DFT results

Within PET-OMat-S (machine-learned potential), Mo substituting for Co in L12 TaCo3 in Pm-3m (1 in 24) is found to have a substitution energy of 1.23 eV.